First-principles data

Crystal  Symmetry  Case  Functional  Remark  Result
In2PAs  R3m  -1.2% biaxial strain in the (11-20) plane  MACE-MPA-0 (machine-learned potential)  -  E(ε) − E(0) 2.726 meV/atom; direction-averaged in-plane stress σ_ip (positive for tension) -1.300 GPa
orthorhombic YbH2  -  +2% uniaxial strain along [100]  rSCAN  4f levels left out  E(ε) − E(0) 1.043 meV/atom; longitudinal stress in uniaxial tension (+) or compression (−) 1.686 GPa
famatinite Cu3SbS4  I-42m  +0.75% biaxial strain in the (001) plane  DFT (r2SCAN)  -  E(ε) − E(0) 0.524 meV/atom; direction-averaged in-plane stress σ_ip (positive for tension) 0.603 GPa
Ga3AlPAs3  R3m  +1% biaxial strain in the (0001) plane  PET-MAD-S 1.6+D3(BJ) (machine-learned potential)  -  E(ε) − E(0) 2.105 meV/atom; direction-averaged in-plane stress σ_ip (positive for tension) 1.541 GPa
Sc2InN3  Immm  -1.2% uniaxial strain along [100]  DFT-PBE  -  E(ε) − E(0) 1.832 meV/atom; longitudinal stress in uniaxial tension (+) or compression (−) -4.112 GPa
Mn5C2  C2/c  +3% biaxial strain in the (001) plane  MACE-MPA-0 (machine-learned potential)  -  E(ε) − E(0) 17.14 meV/atom; direction-averaged in-plane stress σ_ip (positive for tension) 9.661 GPa
Y2O3  R-3c  -1.6% biaxial strain in the (11-20) plane  WC  -  E(ε) − E(0) 5.144 meV/atom; direction-averaged in-plane stress σ_ip (positive for tension) -3.633 GPa
Ba3Ti2SnO9  Cmmm  +1% biaxial strain in the (001) plane  MACE-MPA-0 (machine-learned potential)  -  E(ε) − E(0) 2.356 meV/atom; direction-averaged in-plane stress σ_ip (positive for tension) 2.719 GPa
ScInN2  P4/mmm  -1% uniaxial strain along [001]  DFT-PBEsol  -  E(ε) − E(0) 0.921 meV/atom; longitudinal stress in uniaxial tension (+) or compression (−) -2.454 GPa
Co3PdSi4  R3  -1% biaxial strain in the (10-10) plane  PET-OMat-S (machine-learned potential)  -  E(ε) − E(0) 2.588 meV/atom; direction-averaged in-plane stress σ_ip (positive for tension) -3.513 GPa
Be4Se3S  P-43m  -3% biaxial strain in the (111) plane, other dimensions held  DFT-PBE  -  E(ε) − E(0) 20.60 meV/atom; direction-averaged in-plane stress σ_ip (positive for tension) -6.999 GPa
Hf3N2O3  Cmcm  +0.75% uniaxial strain along [001]  MACE-MPA-0 (machine-learned potential)  -  E(ε) − E(0) 0.569 meV/atom; longitudinal stress in uniaxial tension (+) or compression (−) 1.697 GPa
InGa3O6  Cm  +1.2% biaxial strain in the (100) plane  CHGNet 0.3.0 (machine-learned potential)  -  E(ε) − E(0) 1.552 meV/atom; direction-averaged in-plane stress σ_ip (positive for tension) 1.728 GPa
CoCu  C2/m  +3.38% shear strain between [001] and [010]  PET-OMat-S (machine-learned potential)  -  E(ε) − E(0) 2.383 meV/atom; tangential stress 1.979 GPa
VTi3Si2Ge2  Pm  -2.4% biaxial strain in the (010) plane  SevenNet-0 (machine-learned potential)  -  E(ε) − E(0) 7.905 meV/atom; direction-averaged in-plane stress σ_ip (positive for tension) -3.576 GPa
Ti5NbC3N3  Cm  -2.4% uniaxial strain along [100]  GFN1-xTB (tight binding)  -  E(ε) − E(0) 5.412 meV/atom; longitudinal stress in uniaxial tension (+) or compression (−) -8.135 GPa